Compound & Symmetry & System & Theory & Result \\
\hline
VZrGe2 & Cmmm & at 5 GPa & PBE & D(E) averaged from about 0.2 eV below to about 0.2 eV above E$_F$ 0.654 states/eV per atom; Fermi velocity averaged over the Fermi surface 3.251 10⁵ m/s \\
NaCl-type SnAs & - & - & r2SCAN & D(E) averaged from about 0.2 eV below to about 0.2 eV above E$_F$ 0.301 states/eV per atom; Fermi velocity averaged over the Fermi surface 15.36 10⁵ m/s \\
Mg-Ag-Cd compound Mg$_2$AgCd & Fm$\bar{3}$m & - & WC & D(E) averaged from about 0.2 eV below to about 0.2 eV above E$_F$ 0.266 states/eV per atom; Fermi velocity averaged over the Fermi surface 13.11 10⁵ m/s \\
strontium niobium zirconium oxide (Sr$_2$NbZrO$_6$) & P4/mmm & - & r2SCAN & D(E) averaged from about 0.2 eV below to about 0.2 eV above E$_F$ 0.228 states/eV per atom \\